Simulation summary

rev-vdW-DF2 gives RhCl2* dissociation to RhCl* + Cl* at the (100) surface of rhodium a transition-state Rh–Cl bond length for the bond being broken of 3.32 Å, a magnitude of the imaginary vibrational wavenumber at the saddle point, slab kept rigid of 39 1/cm, a net Bader charge of the adsorbate at the transition state of -0.61 e and a ZPE correction to Ea,fwd of -0.02 eV.